Simulation summary

Cu3Au-type SnNi₃, Zn atom occupying a Sn lattice site (Zn_Sn), site fraction 1/8 by SCAN → N(E) within ~0.4 eV of E_F 0.886 states/eV per atom
ScSeCl [Pmmn], sheet, 2 layers by DFT-LDA → directional harmonic mean hole mass ⟨1/m_h*⟩⁻¹ 0.326 m_0
CrSbSe [P213] by HSE06 hybrid DFT → theoretical band gap 0.97 eV
AuYCaGe [F4̄3m], Ga atom occupying a Ge lattice site (Ga_Ge), site fraction 1/8 by PET-OMat-S (machine-learned potential) → substitutional energy 0.27 eV
Au₆Zr₂Sc [C2/m], neutral Sc-on-Au antisite defect (Sc_Au) (next to 5 Au, 3 Sc and 2 Zr), 27-atom supercell, elemental reference states by PET-OMAD-S (machine-learned potential) → formation energy 0.79 eV
LiFeO3 [Pnna] by r²SCAN+rVV10 (remark: not the ground state) → N(E) within ~0.4 eV of E_F 0.080 states/eV per atom, DOS spin polarization near E_F -87.78 %, largest on-site spin moment 2.303 μ_B
YTiPt [P-62m] by SevenNet-l3i5 (machine-learned potential) → second-order elastic constant C44 21.20 GPa, maximum phonon frequency at Γ (simulation cell) 229.4 cm-1, Poisson's ratio ν_H in the Hill approximation 0.397, polycrystalline longitudinal elastic wave velocity v_l 4.021 km s⁻¹, isotropic aggregate V_S 1.663 km s⁻¹, elastic Debye temperature θ_D 203.9 K
SnGe [P6₃/mmc] by r²SCAN+SOC (remark: doubtful: it includes the strain energy of another functional's geometry) → heat of formation 0.04 eV atom⁻¹
WV₂ [Fd3̄m], Mo atom occupying a vanadium lattice site (Mo_V), site fraction 1/16 by r2SCAN meta-GGA → a 6.983 angstrom, average nearest-neighbor distance at the 6-coordinate dopant site 2.480 angstrom, atomic volume change ΔΩ/Ω_0 0.922 %
ZnPd₃Ca₂ [R3̄m], Y atom occupying a Ca lattice site (Y_Ca), site fraction 1/8 by r²SCAN+SOC → N(E) within ~0.4 eV of E_F 0.360 states/eV per atom
spinel ZnGa2O4 [Fd-3m], Se substituting for Ga, 1 in 8 by HSE06 hybrid DFT → substitutional energy 6.95 eV
CsCl-type cobalt monosilicide by mTASK → N(E) within ~0.4 eV of E_F 0.501 states/eV per atom, DOS spin polarization near E_F -71.57 %, largest on-site spin moment 0.897 μ_B